Calculated properties

crystal; space group; system; method; remark; result; experiment
orthorhombic CuO3Y; Pnma; -; HSE06; -; "computed maximum gap around the Fermi energy 1.646 eV; computed E_LUMO − E_HOMO 1.646 eV"; -
Sc4CdZnO8; F-43m; neutral Zn-on-Sc antisite, 28-atom cell; HSE06; -; "computed maximum gap around the Fermi energy 3.772 eV; computed E_LUMO − E_HOMO 0.096 eV; net μ_spin per cell 1 μ_B; largest local spin magnetic moment μ_spin 0.236 μ_B"; -
monoclinic B2Ba2O6Sr; C2/m; neutral vacancy on the barium sublattice (V_Ba), 33-atom cell; RS-DDH; -; "computed maximum gap around the Fermi energy 5.073 eV; computed E_LUMO − E_HOMO 0.800 eV; net μ_spin per cell 2 μ_B; largest local spin magnetic moment μ_spin 0.302 μ_B"; -
monoclinic AlAs2Ga3P2; Pm; -; HSE06; -; "computed maximum gap around the Fermi energy 2.092 eV; computed E_LUMO − E_HOMO 2.092 eV"; -
monoclinic Ga2In2N5Sc; Cm; substitutional aluminum on the indium site (Al_In) (site 2 of 2), 1 in 6; r2SCAN; -; "computed maximum gap around the Fermi energy 1.747 eV; computed E_LUMO − E_HOMO 1.747 eV"; -
triclinic cupric tungstate; -; substitutional bismuth on the copper site (Bi_Cu), 1 in 4; r2SCAN; not the ground state; "computed maximum gap around the Fermi energy 1.183 eV; computed E_LUMO − E_HOMO 0.000 eV"; undoped CuWO4 (P-1): band gap 2.3 eV
stannite-type copper cadmium tin selenide; -; -; HSE06; -; "computed maximum gap around the Fermi energy 0.698 eV; computed E_LUMO − E_HOMO 0.698 eV"; band gap 0.9 eV (stannite, 298 K)
tetragonal As2GaIn3P2; P-4m2; neutral vacancy on the arsenic sublattice (V_As) (site 3 of 3), 32-atom cell; HSE06; -; "computed maximum gap around the Fermi energy 0.505 eV; computed E_LUMO − E_HOMO 0.000 eV"; -
rhombohedral Cl6SnSrTl2; R3; substitutional indium on the thallium site (In_Tl) (site 2 of 2), 1 in 8; HSE06; -; "computed maximum gap around the Fermi energy 4.101 eV; computed E_LUMO − E_HOMO 4.101 eV"; -
diamond (carbon); -; substitutional chlorine impurity (Cl_C), 1 in 54; HSE03; -; "computed maximum gap around the Fermi energy 2.235 eV; computed E_LUMO − E_HOMO 0.000 eV"; undoped C (diamond, Fd-3m): band gap 5.48 eV (CVD)
orthorhombic zinc silicon nitride; -; substitutional antimony on the zinc site (Sb_Zn), 1 in 8; HSE06; -; "computed maximum gap around the Fermi energy 1.303 eV; computed E_LUMO − E_HOMO 1.303 eV; net μ_spin per cell 1 μ_B; largest local spin magnetic moment μ_spin 0.189 μ_B"; -
rhombohedral F6K4Pb; R-3c; -; HSE06; -; "computed maximum gap around the Fermi energy 6.121 eV; computed E_LUMO − E_HOMO 6.121 eV"; -